Q: What does r2SCAN+rVV10 give for the reaction Si-O + H2O → Si-OH + H-O of one molecule with one Si-O bond in TiSi$_{2}$O$_{6}$ (amorphous) (at one 1.61 Å bond picked as typical, with the attacked Si bonded to 4 O, and the leaving O to 1 Si and 1 Ti at an angle of 139° to the bond, before the molecule comes) (remark: a learned potential made the glass)?
A: The atoms-in-molecules (AIM) charge on the Si undergoing attack is 3.27 e and the Bader charge q(O) of the leaving atom is -1.40 e.